Calculated properties

According to MACE-MPA-0 (machine-learned potential), Ge3ZrHf2O9 [P4/mmm] has a lowest zone-center optical phonon frequency (negative if imaginary) of -242.6 cm^-1. At the GGA-PBEsol level, MgZnO2 [R-3m] (-2% uniaxial strain along [1-100]) shows a lowest zone-center optical phonon frequency (negative if imaginary) of 154.5 cm^-1. According to PBE+D3(BJ), t-Te (at 3 GPa) has a lowest zone-center optical phonon frequency (negative if imaginary) of 81.95 cm^-1. At the DFT-LDA level, Ti2GaAl [P4/mmm] (+2.25% biaxial strain in the (001) plane, other dimensions held) shows a lowest zone-center optical phonon frequency (negative if imaginary) of 149.6 cm^-1. According to r²SCAN, CaPd2P2 [I4/mmm] has a lowest zone-center optical phonon frequency (negative if imaginary) of 71.23 cm^-1. At the GGA-PBE level, Sc2GeSiO7 [Cm] (at 12 GPa) shows a lowest zone-center optical phonon frequency (negative if imaginary) of 114.9 cm^-1, a direction-averaged optical dielectric constant of 3.726 and an orientationally averaged refractive index in the long-wavelength limit of 1.930. According to GGA-PBEsol, MgCu3S2Se2 [P3m1] has a lowest zone-center optical phonon frequency (negative if imaginary) of 37.18 cm^-1. According to GFN1-xTB (tight binding), InGaN2 [P3m1] (-3% uniaxial strain along [1-100]) has a lowest zone-center optical phonon frequency (negative if imaginary) of 78.40 cm^-1. At the GGA-PBE level, PtCu3 [Pm-3m] shows a lowest zone-center optical phonon frequency (negative if imaginary) of 132.9 cm^-1. According to PET-OMAD-S (machine-learned potential), HgZnS2 [R3m] (on the lattice of HgZnSe2) has a lowest zone-center optical phonon frequency (negative if imaginary) of 47.39 cm^-1. According to PET-OMAD-S (machine-learned potential), WMo [Cmmm] (+1.5% biaxial strain in the (010) plane, other dimensions held) has a lowest zone-center optical phonon frequency (negative if imaginary) of 138.3 cm^-1. At the PET-OMat-S (machine-learned potential) level, Ta2NbGe3 [P-3m1] shows a lowest zone-center optical phonon frequency (negative if imaginary) of 74.37 cm^-1.